Calculated properties

Crystal & Symmetry & Case & Functional & Result \\
\hline
FrInO2 & I-42d & - & r2SCAN & lattice constant a 6.394 Å; lattice constant c 8.566 Å; density 7.014 g/cm³; mean distance to the nearest neighbour 2.326 Å; shortest distance from O to its first shell of neighbours 2.061 Å; longest distance from O to its first shell of neighbours 2.061 Å \\
MgAg3 & P63/mmc & - & r2SCAN & density 8.267 g/cm³; mean distance to the nearest neighbour 2.909 Å; lattice constant a 5.821 Å; lattice constant c 4.763 Å; mean distance from the Mg site to its 12 nearest neighbours 2.913 Å \\
Al3 N2 Sb1 & P3m1, No. 156 & - & HSE06 & lowest optical phonon at the zone centre (negative if imaginary) 39.39 cm⁻¹ \\
Br2 H1 Lu1 & P6_3/mmc, No. 194 & - & vdW-DF-C09 & mean electron effective mass 0.77 m_e \\
TaIrCo & P63/mmc & - & r2SCAN & volume 13.8 Å³/atom \\
tantalum tungsten molybdenum phosphide (TaWMoP3) & R3, No. 146 & - & HSE06 & density of states within about 0.2 eV of the Fermi level 0.406 states/eV per atom \\
tantalum zirconium nitride (Ta2ZrN3) & P6_3/mmc, No. 194 & lattice parameters set to Ta2NbN3 values & HSE06 & computed band gap 0.00 eV \\
As1 In4 N3 & P3m1, No. 156 & [0001] axis strained uniaxially by -2.4% & SOGGA & volume 17.7 Å³/atom \\
sodium lithium bismuth bromide (NaLi2BiBr6) & R3, No. 146 & - & r2SCAN & computed band gap 3.71 eV \\
Ba1 Nb1 O9 Sn2 Sr2 & P3m1, No. 156 & - & MACE-MPA-0 (machine-learned potential) & volume 14.2 Å³/atom \\
lanthanum nickel zinc silicide (LaNiZnSi) & R3m, No. 160 & lattice parameters set to LaNiZnAl values & HSE12+SOC & computed band gap 0.00 eV \\
CsK3RbF5 & Cm & - & PET-MAD-S 1.6+D3(BJ) (machine-learned potential) & volume 20.7 Å³/atom \\